Calculated properties

ordered Ge<sub>0.25</sub>Si<sub>0.75</sub> in P-4m2, no. 115, substitutional vanadium on the Si site, an ordered alloy, on the 2g site with 2 Si + 2 Ge neighbours at a mean 2.38 Å, with the pure elements as reservoirs | HSE (remark: a hybrid suits this metal reservoir poorly; not checked against measurements) | defect formation enthalpy with the Fermi energy at midgap 1.80 eV | favoured charge state with the Fermi energy at the middle of the band gap -1 e | defect formation energy of the 0 charge state for E<sub>F</sub> at the valence band edge 2.18 eV | defect formation energy of the -1 charge state for E<sub>F</sub> at the valence band edge 2.27 eV
IrSi in Pnma, (101) surface, outer planes as cut: Ir2/Si/Si/Si at depths of 0.0/0.2/0.7/1.7 Å, axes: 5.6 × 3.3 × 6.3 Å | RPBE//rev-vdW-DF2 (remark: not checked against measurements) | specific surface energy 2.0 J/m2
InGaZnO<sub>4</sub> in the amorphous phase, Ga atom (bonded to 5 O; to 4 O without the defect; 3.57 Å from the defect) at interstitial H (charge -1; as H on metal; nearest metals Zn at 1.7 Å, Ga at 1.7 Å, Ga at 3.1 Å, In at 3.4 Å and In at 3.4 Å) | r²SCAN (remark: such values missed their lab check; a learned potential made the glass; usually not the lowest form at this charge; includes a lasting rearrangement of the glass) | C_Q (e²qQ/h) of ⁷¹Ga -15.2 MHz | asymmetry η<sub>Q</sub> of the quadrupole coupling tensor 0.75
O vacancy in the vicinity of the a-InGaZnO<sub>4</sub>/a-SiO<sub>2</sub> interface, 0.1 Å into the amorphous SiO2 from interface 2, at a site bonded to 2 In + 1 Si | HSE (remark: one site in one model) | total spin magnetisation in charge state +2 0.00 Bohr magnetons | d<sub>min</sub>(In–In) across the vacancy, q = +2 3.78 Å
a-SiO<sub>2</sub> (4.1 OH/nm²), reaction O-H* + HfCpCl3 → O-HfCl3* + CpH (HfCpCl3 = trichloro(cyclopentadienyl)hafnium) at a full inhibitor layer of bis(dimethylamino)dimethylsilane (bound by SiMe2(NMe2)2 + H* → SiC4H12N* + C2H7N; 2.1 per nm²), less one molecule per cell,, 1.45 nm² cell, gas at 10 Pa | transition-state theory on HSE06-D3(BJ)//r2SCAN+rVV10 (remark: not checked against measurements; one patch of a glass that a learned potential made; the reference layer relaxed to a lower form; the slab has a lower form; with estimated vibrations) | log10 of the net rate per site in s⁻¹ at 150 °C, ignoring competing reactions -11.9 | log10 of the net rate per site in s⁻¹ at 250 °C, ignoring competing reactions -10.1 | log10 of the net rate per site in s⁻¹ at 350 °C, ignoring competing reactions -8.9
gas-phase reaction SiCl(CH3)3 + cyclo[OSiH2OSiH2OSiH2OSiH2] → Si(CH3)3(OSiH2OSiH2OSiH2OSiH2Cl), second reactant: a molecular model of a siloxane ring of four Si; surface modeled: silica | ωB97X-D3(BJ) | product Si-Cl distance for the bond that was broken 5.09 Å | Mayer's bond order for the ruptured silicon-chlorine bond in the reaction product 0.00 | Si–O internuclear separation for the product's new bond 1.67 Å | Mayer bond order of the new Si-O bond in the product 1.01 | Si–Cl internuclear separation for the product's new bond 2.06 Å | Mayer bond order of the new Si-Cl bond in the product 1.11
amorphous In-Ga mixed oxide with a molar In-to-Ga ratio of 1:2, O atom (of those within 4 Å) whose 1s level changes most at an O vacancy holding one H (charge +1) | HSE06 on r2SCAN geometries (remark: such values missed their lab check; a learned potential made the glass; some sites include a lasting rearrangement of the glass) | mean magnitude of the ¹⁷O quadrupolar coupling constant C_Q over 6 sites 5.63 MHz | lower end of the range of ¹⁷O C_Q magnitudes across 6 sites 3.30 MHz | highest absolute value of C_Q(¹⁷O) across 6 sites 6.92 MHz | ¹⁷O C_Q magnitude std. dev. (1σ, 6 sites) 1.25 MHz
diamond cubic Si in Fd-3m, Ag on Si's site, charge -2, spin 1/2, about C1 symmetry, nucleus: Si with 3 Si at 2.32 to 2.36 Å and 1 Ag at 2.44 Å, with the most spin | HSE (remark: the isotropic part lacks core polarization) | ²⁹Si principal hyperfine coupling constant (smallest in magnitude) -173 MHz | ²⁹Si A-tensor principal component of second-largest magnitude -174 MHz | largest-magnitude principal component of A(²⁹Si) -266 MHz
MoS<sub>2</sub> (molybdenum disulfide) in P6<sub>3</sub>/mmc, no. 194, 2H polytype, in tension along [2-1-10], other stresses relaxed | rev-vdW-DF2 (remark: the same calculation in r2SCAN+rVV10 missed its lab check; the structure may change to another form before the highest stress) | ideal strength in tension (first peak of the true stress vs. strain curve) 16.6 GPa
a-In–Ga–Zn–O with cation ratio In:Ga:Zn = 3:1:2, O atom (neighbours Zn at 2.04 Å (which has 5 O), Zn at 2.08 Å (5 O), In at 2.13 Å (4 O), In at 2.18 Å (6 O); 2.88 Å from the defect) at an O vacancy (charge +1; the missing O was bonded to 3 In; nearest metals In at 2.1 Å, In at 2.3 Å, In at 3.0 Å, Zn at 3.4 Å and Zn at 3.4 Å) | LAK on r2SCAN geometries (remark: a learned potential made the glass; it may ionize in a larger cell; this form is never the stable one in HSE06) | l = 0 component of the spin population in the atom's PAW augmentation sphere 0.005 electrons | spin-up minus spin-down p occupancy of the atom's PAW sphere 0.042 electrons
(010)-oriented 180° domain boundary in polar orthorhombic ZrO<sub>2</sub>, space group Pca2_1, with the tetragonal pattern reversed and the polar layers shifted by half a cell, strained across the polar axis by -1.5% along a and 0% along b | GGA-PBEsol (remark: not checked against measurements) | polarization discontinuity across the wall, O retained in its cation tetrahedron 113.1 μC/cm2
dissociative attachment process e + CFBr<sub>2</sub>I → I⁻ + CFBr<sub>2</sub> in the gas phase | r2SCAN-D4//ωB97X-D3(BJ) (remark: not checked against measurements) | minimum energy thermochemically required for the reaction at 0 K -1.31 eV
a free-standing (110) film of 8 cation layers cut from polar orthorhombic (Pca21) Hf0.5Zr0.5O2, polar axis c, Hf and Zr in alternate planes, with 1 × (O replaced by NH) on each face per 37 Å² cell | r2SCAN+rVV10 (remark: not checked against measurements; sensitive to the arrangement of H) | abs. face-to-face vacuum-level offset 0.01 eV | ionisation potential shift relative to the clean slab (measured from the bulk valence band maximum, averaged over the two faces) -0.12 eV
one gallium atom on free-standing graphene with a six-atom hole (one ring) whose 6 rim atoms each carry one hydrogen atom | HSE06+rVV10 on r2SCAN+rVV10 geometries (remark: the same calculation in r2SCAN+rVV10 missed its lab check) | E<sub>sheet</sub> + E<sub>free</sub> atom − E<sub>sheet</sub>+atom at the most stable site 1.12 eV | saddle-point energy for permeation relative to the free atom 0.76 eV | energy of the most strongly bound site measured from the adatom state on the pristine sheet -0.12 eV | energy relative to an adatom on the pristine sheet at the transition state for passing through 1.76 eV
interstitial H near the interface of nitrided SiO2 on 4H-SiC(11-20), 3.8 Å into the 4H-SiC from interface 2, bonded to 1 C + 1 Si at charge +1, bonded to 3 Si at charge -1, Fermi level at the VBM of 4H-SiC, against H2 molecules | r²SCAN (remark: one site in one model; not checked against measurements) | E<sub>form</sub>(q = +1) 0.98 eV | E<sub>form</sub>(q = 0) 2.97 eV | E<sub>form</sub>(q = -1) 3.77 eV
gas-phase ion-pair formation e⁻ + MeCH=NH → CH3CHN⁺ (rearranged) + H⁻ + e⁻, parent molecule: ethanimine | B2GP-PLYP-D3(BJ)//ωB97X-D3(BJ) (remark: not checked against measurements) | minimum energy thermochemically required for the reaction at 0 K 9.60 eV
germanium-I, V<sub>Ge</sub>–F<sub>i</sub> center, at the measured lattice, charge -2, spin 1/2, about C1 symmetry, nucleus: F with 1 Ge at 1.80 Å, part of the defect, 2.6 Å from the atom with the most spin | r2SCAN on HSE06 geometries (remark: probably depends on the cell's size; sensitive to the k-mesh) | atomic spin population (Voronoi partitioning) 0.023 electrons
the aqueous cleavage of the Si-O bond of Si(NH2)3-OSiH3 (a cluster model of silicon oxynitride) by H3PO4, 3 further explicit waters, etchant at 1 mol/L, associative path | LC-ωPBE-D3(BJ)/SMD//B3LYP-D4 (remark: this method missed its lab check; probably overstates the barrier, as another protonated group would leave first) | maximum Gibbs energy rise from the reactants or any on- or off-path minimum to a later transition state at 25 °C 124.2 kJ mol⁻¹ | log₁₀(k<sub>TST</sub>/s⁻¹) per bond (25 °C, [etchant] = 1 M) -9.0
gas-phase reaction Rh(C5Me5)(CO)2 → Rh(CO)2 + C5Me5 | CCSD(T)//PBE0-D3(BJ) (remark: not checked against measurements) | enthalpy of bond dissociation at 298 K 392.7 kJ mol⁻¹
gas-phase O-loss channel [SiOFBr]⁺ → [SiFBr]⁺ + O | ωB97M-V//ωB97X-D3(BJ) (remark: not checked against measurements) | D(0 K) 4.30 eV
adsorbed WF<sub>6</sub> on clean NiAl(110), coverage 1.08 per nm², intact | rev-vdW-DF2 (remark: partly dissociated, with a bond stretched by over 18%; at best metastable, as a reacted form is lower in r2SCAN+rVV10) | shortest W_ads–Ni_surf bond distance 2.37 Å
a vacancy of S beside a vacancy of S in the same plane in free-standing monolayer GeS (puckered) | rev-vdW-DF2 (remark: a further charge may be stable) | preferred charge state when the Fermi level lies at the middle of the band gap 0.00 e
chromium-doped ZrO<sub>2</sub> in the polar Pca2_1 phase, Cr on 18.8% of cation sites with compensating V_O on 4.69% of O sites, stress-free, one quasi-random Zr26Cr6O61 cell | r2SCAN+rVV10 (remark: the polar phase is strongly distorted) | average Born effective charge of Cr 3.35 e | average Born effective charge of Zr 5.32 e | average Born effective charge of O -2.60 e
gas-phase dissociative electron attachment e⁻ + SiH3(OtBu) → SiH3⁻ + OtBu | PBE0-D3(BJ)//ωB97X-D3(BJ) (remark: not checked against measurements) | minimum energy thermochemically required for the reaction at 0 K 3.15 eV